Simulation summary

compound & symmetry & system & theory & remark & result \\
\hline
C2H4–graphene adsorption complex (freestanding sheet) & - & molecularly adsorbed at 0.77 per nm² & r2SCAN+rVV10 & - & d_min(C_ads···C_surf), nonbonded 3.36 Å; largest-magnitude change in C-H bond length on adsorption (signed) 0.001 Å; maximum adsorption-induced C–C bond length change 0.000 Å \\
non-crystalline SiO2 carrying 4.1 Si-CH3 terminations per nm² of surface & - & O atom (in OH; bonded to H, and to Si of the surface) of reacted OH (bonded to the surface, from which CH3 came loose), adsorption density 0.69 nm⁻² & PBEsol ΔSCF on r2SCAN+rVV10 geometries & its lab check passed, but had no case like this; one small patch, and a learned potential made the glass; other products may be lower & O 1s core ionization energy (relative to the vacuum level of the surface with no adsorbate, calibrated using one experimental peak) 537.69 eV; ΔBE(O 1s) vs. the substrate peak 0.39 eV \\
amorphous In2O3 & - & O atom (bonded to 4 In; to 3 In without the defect; 3.51 Å from the defect) at interstitial H (charge -1; as a hydroxyl; nearest metals In at 2.7 Å, In at 2.9 Å, In at 2.9 Å, In at 3.0 Å and In at 3.2 Å) & LAK on r2SCAN geometries & such values missed their lab check; a learned potential made the glass; the structure isn't a minimum in HSE06; it may ionize in a larger cell; metals trap two of the electrons, and in HSE06 such forms are almost never as stable as charge +1; includes a lasting rearrangement of the glass & ¹⁷O quadrupolar coupling constant C_Q -2.87 MHz \\
ordered Hf0.5Zr0.5O2 & Pc, #7 & Ga-for-Hf substitution (Ga_Hf), polar orthorhombic phase, Hf and Zr in alternate (001) planes, charge 0, spin 1/2, about C1 symmetry, nucleus: Hf with 7 O at 2.02 to 2.36 Å, 2.36 Å from the atom with the most spin & PBEsol on HSE06 geometries & a lower, rearranged state exists; the isotropic part lacks core polarization & ¹⁷⁷Hf isotropic hyperfine parameter a_iso -10.9 MHz; ¹⁷⁷Hf anisotropic hyperfine parameter b (A∥ = a + 2b) -0.25 MHz \\
conversion of adsorbed CH2C(O)CHC(CH)O and adsorbed oxygen into adsorbed CH2C(O)CHC(C)O and adsorbed OH on Ru(10-11) & - & - & r2SCAN+rVV10//rev-vdW-DF2 & the same calculation in rev-vdW-DF2 missed its lab check & barrier height from the separately adsorbed reactants 1.66 eV \\
bare AlN(10-10) & - & ordered monolayer of the thiol C18H38S (R-SH → RS* + H*, R = octadecyl, H* on a surface anion) & rev-vdW-DF2 & this kind of calculation missed its lab check & most favourable monolayer density in terms of energy per molecule (of 2.59, 3.24 and 4.32) 2.59 molecules/nm² \\
Al & Fm-3m, #225 & (111) cleavage with Ca replacing Al atoms at the fracture plane, Ca coverage 3.63 atoms nm⁻² or 1 per 4 primitive 1×1 cells, no net cell charge, cleavage through a 2.30 Å interlayer gap & RPBE on rescaled r2SCAN geometries & the same calculation in r2SCAN missed its lab check & segregation energy per Ca atom from the bulk to the relaxed fracture surface (negative for an embrittler) -1.05 eV; relative change in relaxed W_sep vs. the pure crystal -38.9 % \\
monoclinic HfO2 & P2_1/c, #14 & O-site vacancy (V_O), charge +1, spin 1/2, on the O site with 3 Hf at a mean 2.08 Å, about C1 symmetry, nucleus: Hf with 6 O at 2.03 to 2.17 Å, 4.1 Å from the atom with the most spin & DD-PBE0 on HSE06 geometries & - & Voronoi atomic spin population ρ 0.183 electrons \\
Pca21-phase HfO2 with Ce on 6.25% of cation sites, the Ce dopants taking adjacent cation planes normal to the polar phase's c axis in succession & - & unstrained Hf30Ce2O64 supercell & LDA & not checked against measurements & average high-frequency dielectric constant ε_∞ 5.34 \\
Hg2AsF6 & C2/m, #12 & r2SCAN cell and atomic positions, with b > c > a & r2SCAN + spin-orbit coupling + Boltzmann transport with a constant mean free path & the same calculation in r2SCAN missed its lab check; without dispersion, so weakly bound layers or chains may lie too far apart; so anisotropic that a polycrystal's value can lie far from the mean; numerically unsure, as it hardly conducts in one direction & 295 K ordinary Hall coeff. (low field, avg. over directions, − for electrons, + for holes) 24.5 ×10⁻¹⁰ m³/C \\
Si–Cl bond cleavage in SiCl3-Cl by H2O in aqueous solution & - & model with 3 extra explicit waters, reacting associatively in pure water & ωB97M-V/SMD//B3LYP-D4 & this method missed its lab check & in vacuo electronic energy contribution to the free energy of activation at 25 °C 26.2 kJ mol⁻¹; implicit solvation term in ΔG‡ (25 °C) -25.8 kJ mol⁻¹; ZPE part of the Gibbs barrier (25 °C) 4.4 kJ mol⁻¹; thermal enthalpy component of the free energy barrier at 25 °C 3.0 kJ mol⁻¹; entropic contribution (−TΔS‡) to the Gibbs free energy of activation at 25 °C 38.4 kJ mol⁻¹ \\
4H-SiC & - & O interstitial defect neighboring an O interstitial defect (O_i–O_i), 4H polytype, charge 0, Cs symmetry, atom: the defect's O with the shorter distance to its nearest C, with 1 C and 1 Si as neighbours & r²SCAN & - & largest wavenumber from the one-atom partial Hessian (rest of the lattice frozen) 846 cm⁻¹; single-atom vibrational frequency along the axis of intermediate stiffness with all other atoms frozen 698 cm⁻¹; lowest principal Einstein frequency of the atom with the rest of the lattice held fixed 455 cm⁻¹ \\
a-InGaZnO4 (cooling rate 270 K/ps) & - & In atom (bonded to 6 O at 2.08 to 2.40 Å), melt-quench model no. 8, without defects & r2SCAN with semicore states & such values missed their lab check, which had only other elements; a learned potential made the glass & ¹¹⁵In quadrupolar coupling constant C_Q 184 MHz \\
gaseous Ge(NHMe)(NEtMe) & - & name: (ethylmethylamido)(methylamido)germanium & ωB97X-D3(BJ) & - & minimum Ge–N distance between central atom and ligand 1.829 Å; maximum Ge–N distance (central atom to ligand) 1.835 Å; bond angle ∠(N–Ge–N) 100 ° \\
W & Im-3m, #229 & W-site Sb at the energy barrier top for 1/2[1-11] shear on (110) & r²SCAN & - & QTAIM charge of Sb in the site adjacent to the fault plane -0.37 e; shortest interatomic distance from Sb at the site adjacent to the fault plane (closest site) 2.788 Å; antimony Bader net charge away from the fault (bulk-like site) -0.35 e; shortest bond length of Sb in the bulk-like region away from the fault 2.802 Å; relaxation volume at a bulk-like site far from the fault plane 3.2 Å3 \\
reaction cyclo[CH(SiH3)CHCHCHCH]* → (Cp)* + SiH3* on Si/Ti-terminated C54-TiSi2(131) (axes a < b < c) & - & - & rev-vdW-DF2 & not checked against measurements & reaction energy with each species adsorbed separately -1.24 eV \\
Ir(111) with subsurface interstitial H & - & H coverage 15.5 atoms/nm² (9 per cell), most weakly bound atom at its most stable site 2.15–4.3 Å below the surface, the rest staying adsorbed & BEEF-vdW on rescaled rev-vdW-DF2 geometries & the same calculation in rev-vdW-DF2 missed its lab check on pure metals & energy relative to adsorbed H 1.28 eV \\
aqueous cleavage of the Si-O bond of Si(OH)2-O in the ring Si(OH)2O(Si(OH)2O)3 (a cluster model of SiO2) by water & - & model with 3 extra explicit waters, reacting associatively in pure water & ωB97M-V/C-PCM//B3LYP-D4 & this method missed its lab check & ΔG(separated reactants → reactant complex) at 25 °C -8.2 kJ mol⁻¹; free energy of the Si–O bond-forming transition state TS1 relative to the isolated reactants at 25 °C 42.5 kJ mol⁻¹; Gibbs free energy at 25 °C of adduct intermediate Int1 referenced to the infinitely separated reactants 38.7 kJ mol⁻¹; relative free energy at 25 °C of the adduct formed as the second intermediate, with the sum of the isolated reactants set to zero 76.8 kJ mol⁻¹; relative Gibbs energy of the third transition state (hydrogen transfer, 25 °C, separated reactants = 0) 81.9 kJ mol⁻¹; ΔG(INT3, adduct) vs. separated reactants at 25 °C 66.7 kJ mol⁻¹ \\
gas-phase dissociative ionization e⁻ + SiHMe2Cl → SiHMeCl + CH3⁺ + 2 e⁻ & - & - & PBE0-D3(BJ)//ωB97X-D3(BJ) & not checked against measurements & thermodynamic energy threshold E_thr at 0 K 13.78 eV \\
[Cd(OH)(H2O)5]⁺ = [Cd(OH)2(H2O)3] + H2O + H⁺ (aqueous) & - & - & ωB97M-V/C-PCM//B3LYP-D4 with no outer waters and a literature proton hydration energy & the same calculation in ωB97M-V/SMD missed its lab check & dissociation constant (pKa, 25 °C) 9.4 \\
amorphous In-Ga oxide (In:Ga = 1:5) & - & 14 O atoms (those within 4 Å of the defect) at an O vacancy holding one H (charge -1; as H on metal; the missing O was bonded to 3 Ga; nearest metals Ga at 2.1 Å, Ga at 2.2 Å, Ga at 2.3 Å, Ga at 3.1 Å and Ga at 3.7 Å) & r²SCAN & not checked against measurements; a learned potential made the glass; metals trap two of the electrons, and in HSE06 such forms are almost never as stable as charge +1; includes a lasting rearrangement of the glass; without the cell's charged background, about 0.2 eV higher per unit of positive charge & initial-state ⟨E_B(defect) − E_B(no defect)⟩ for the O 1s level of the same atoms -0.05 eV \\
CsCl-type OsAl(110) with a flat, clean surface & - & 102 Å² surface cell & r2SCAN + Boltzmann transport & this method missed its lab check on pure metals; the bare face reconstructs in this cell & 1 - p (0 for a specular surface) 0.579; current-direction-averaged slope of film resistivity versus inverse thickness per surface, thick-film limit 6.33 μΩ cm nm; one surface's contribution to (ρ − ρ_0)d in a thick film with current along [001] 1.62 μΩ cm nm; one surface's contribution to (ρ − ρ_0)d in a thick film with current along [1-10] 11.04 μΩ cm nm; 1 - p, unrelaxed (0 for a specular surface) 0.472; thickness-normalised excess resistivity Δρ·d for one surface of a thick film, 100% diffuse scattering 10.95 μΩ cm nm \\
lone Ni adatom on a suspended h-BN sheet, one layer thick, with a tetravacancy of one N and its three neighbours, its 6 edge atoms each saturated with one H & - & - & HSE06+rVV10 on r2SCAN+rVV10 geometries & not checked against measurements; a trap on the path costs more to leave & E_b for penetration through the sheet, from the landing site 0.88 eV \\
gas-phase reaction CH3CH(CH3)OH → CH3C(CH3)OH + H & - & - & a collision-limit estimate on ωB97M-V//PBE0-D3(BJ) with Lindemann falloff & not checked against measurements & log k upper limit (base 10, k in s⁻¹) at 300 °C and 100 Pa N2 -18.3 \\
amorphous multicomponent oxide with In, Ga and Zn cations in a mole ratio of 3:1:2 & - & O atom (bonded to 3 In and 1 Ga; to 2 In and 1 Ga without the defect; 2.49 Å from the defect) at interstitial H (charge -1; as H on metal; nearest metals Zn at 1.7 Å, In at 1.9 Å, Ga at 2.4 Å, Zn at 3.2 Å and In at 3.3 Å) & HSE06 on r2SCAN geometries & such values missed their lab check; a learned potential made the glass; usually not the lowest form at this charge & ¹⁷O quadrupolar coupling constant C_Q -3.44 MHz \\
amorphous multicomponent oxide with In, Ga and Zn cations in a mole ratio of 4:1:1 & - & Zn atom (neighbours O at 1.86, 1.93, 1.97 and 2.24 Å; nearest metal Zn at 2.99 Å; 4.04 Å from the defect) at interstitial H (charge 0; as H on metal; nearest metals Zn at 1.8 Å, Zn at 2.3 Å, Zn at 2.3 Å, Ga at 2.3 Å and Ga at 2.5 Å) & r²SCAN & a learned potential made the glass; the structure isn't a minimum in HSE06; this form is never the stable one in HSE06 & s contribution to the local spin moment in the PAW sphere -0.001 electrons; p-projected spin density integrated over the atomic PAW sphere 0.004 electrons; d spin density integrated over the atom's PAW sphere 0.009 electrons \\
wurtzite GaN co-doped with Sr (4.17% of cation sites) and Zr (4.17% of cation sites) & - & cell and ions relaxed to zero stress, single Ga44Sr2Zr2N48 SQS cell & r2SCAN+rVV10 & - & effective coordination number (ECN) of N 3.8; mean interatomic distance from N to its bonded neighbors 1.957 Å \\
HfAu & P4/nmm & r2SCAN structure & HSE06 + Boltzmann transport with a constant relaxation time & the same calculation in r2SCAN missed its lab check on Hall coefficients for a constant mean free path; a component's sign depends on the scattering that is assumed & 295 K ordinary Hall coeff. (low field, B along a, − for electrons, + for holes) -0.519 ×10⁻¹⁰ m³/C; R_H (ordinary, B → 0, B ∥ c, T = 295 K, negative if electron-like) 1.92 ×10⁻¹⁰ m³/C; 295 K ordinary Hall coeff. (low field, avg. over directions, − for electrons, + for holes) 0.293 ×10⁻¹⁰ m³/C \\
sphalerite-type Al0.83Sc0.17N with In occupying 8.33% of the cation sublattice & - & cell and ions relaxed to zero stress, single Al36Sc8In4N48 SQS cell & r2SCAN+rVV10 & - & mean net Bader charge of Al 2.49 e; mean net Bader charge of Sc 1.87 e; mean net Bader charge of In 1.49 e; mean net Bader charge of N -2.30 e \\
amorphous Al2O3/amorphous SiO2 heterostructure & - & O atom (bonded to 2 Al at 1.74 to 1.75 Å with an angle of 107°; 3.7 Å from the defect's centre; 5.4 Å into the amorphous Al2O3 from the interface) at interstitial H (charge -1; 5.4 Å into the amorphous Al2O3 from the interface) in a stack & HSE06 ΔSCF & atoms' shifts narrowly missed their lab check; one small model of the interface; includes a wider rearrangement of the stack; atoms move off their sites & O 1s binding energy shift with respect to the same atom without the defect -0.25 eV \\
a Si dangling bond (backed by two Si and one O) near the interface of Hf0.5Zr0.5O2/SiO2 on Si(001) & - & 0.6 Å into the Si from interface 1, the upper (001) face of Si against SiO2, total charge 0, reaction: Si• + H2 → Si-H + H & r²SCAN & one path at one site in one model; the released atom ends up bonded, not free; the same calculation in HSE06 missed its lab check & barrier for the forward reaction 0.83 eV; E_a,rev 0.69 eV; reaction energy 0.13 eV \\
amorphous multicomponent oxide with In, Ga and Zn cations in a mole ratio of 3:1:1 & - & In atom (bonded to 5 O at 2.06 to 2.18 Å), melt-quench model no. 1, without defects & HSE06 on r2SCAN geometries & such values missed their lab check, which had only other elements; a learned potential made the glass & ¹¹⁵In quadrupolar coupling constant C_Q -224 MHz \\